We ran r2SCAN ΔSCF on r2SCAN+rVV10 geometries on a Cl atom (bonded to Si) of intact adsorbed SiCl2 on clean Ir(111) (surface coverage 0.98 nm⁻²) (remark: its lab check passed, but had no case like this; at best metastable, as a reacted form is lower) and found that its Cl 2p3/2 core-level binding energy relative to E$_{F}$ (calibrated against one experimental peak) is 198.88 eV.
When a Cl atom (in ClMoO2; bonded to Mo) of the adsorbed product of the step C-H* + MoO2Cl2 → C-MoO2Cl* + HCl on diamond (111) capped by a monolayer of H, one on each top C (surface coverage 1.14 nm⁻²) is calculated with PBEsol ΔSCF on r2SCAN+rVV10 geometries (remark: its lab check passed, but had no case like this; the product may have lower forms; less sure, as electrons probably drifted into a level that the hole pulls down), the binding energy E$_{b}$ of the chlorine 2p3/2 level with respect to the vacuum level of the surface without adsorbates (calibrated to one measured line) is 203.55 eV.
We ran r2SCAN ΔSCF on r2SCAN+rVV10 geometries on a Cl atom (bonded to Al, and to Hf of the surface) of intact adsorbed AlMe2Cl on clean (001) face of HfO$_{2}$ in the monoclinic phase (surface coverage 0.95 nm⁻²) (remark: its lab check passed, but had no case like this; the surface is metastable, as it has a lower form; a bond of the surface opens) and found that its binding energy E$_{b}$ of the chlorine 2p3/2 level with respect to the vacuum level of the surface without adsorbates (calibrated to one measured line) is 205.01 eV.